First-principles data

PBEsol gives a neutral Sb antisite on the As site in BiSbAs₂O₁₀ (space group P-1, #2) (simulation box of 28 atoms) a theoretical gap between filled and empty levels of 0.881 eV.

PBE+D3(BJ) gives Bi3SbTe6 (space group P1) a theoretical gap between filled and empty levels of 0.185 eV.